Simulation summary

reactant complex (RC) of the protolysis Ga(CH3)(NH2)2(g) + NH3(g) → Ga(NH2)3(g) + CH4(g), multiplicity = 1 by ωB97X-D3(BJ) → Ga-C bond length (bond that breaks during the reaction) 1.98 Å, Mayer bond order of the reaction's scissile Ga–C bond 1.07, H-N bond length (bond that breaks during the reaction) 1.01 Å, Mayer bond order of the reaction's scissile H–N bond 0.97, d(Ga–N) for the bond formed by the reaction 2.16 Å, MBO of the Ga–N bond that forms in the reaction 0.40